## Al(CH3)3 adsorbate on Al-terminated Al3Ti(110) bearing 6.4 I atoms nm⁻², 1.4 nm² cell
rev-vdW-DF2 results
remark: the layer has a lower arrangement that the search missed
longest Al-C bond length in the adsorbate: 1.98 Å

## Al(CH3)3_ad on the CoAl(110) facet terminated by both Al and Co and already bearing CH3 at a surface density of 6.6 nm⁻², 0.91 nm² cell
rev-vdW-DF2 results
longest Al-C bond length in the adsorbate: 1.98 Å